DFT results

With LAK on r2SCAN geometries, we obtain for an O atom (bonded to 4 In at 2.16 to 2.41 Å) in amorphous In-Ga-Zn-O (In:Ga:Zn = 10:1:1) (non-defective cell, melt-quench realization 2) (remark: such values missed their lab check; a learned potential made the glass) a ¹⁷O quadrupolar coupling constant C_Q of -1.42 MHz. Calculations on an O atom (bonded to 2 Ga and 1 Zn at 1.80 to 2.03 Å) in amorphous InGaZnO4 of low density (4.75 g/cm³) (defect-free, quenched sample 6) with r2SCAN with semicore states (remark: such values missed their lab check; a learned potential made the glass; the sign means little, as η is near 1) yield a ¹⁷O quadrupolar coupling constant C_Q of 3.89 MHz. With r2SCAN with semicore states, we obtain for an O atom (bonded to 3 In and 1 Zn at 2.01 to 2.34 Å) in amorphous In-Zn oxide (In:Zn = 5:1) (defect-free, quenched sample 2) (remark: such values missed their lab check; a learned potential made the glass) a ¹⁷O quadrupolar coupling constant C_Q of 1.97 MHz. With LAK on r2SCAN geometries, we obtain for an O atom (bonded to 3 Ga; 2.66 Å from the defect) at an O vacancy holding two H (charge 0; as two H on metals; the missing O was bonded to 3 Ga; nearest metals Ga at 1.6 Å, Ga at 2.0 Å, Ga at 2.1 Å, Ga at 3.5 Å and Ga at 3.5 Å) in amorphous GaZnO_x (Ga/Zn = 5/1) (remark: such values missed their lab check; a learned potential made the glass) a ¹⁷O quadrupolar coupling constant C_Q of 3.82 MHz.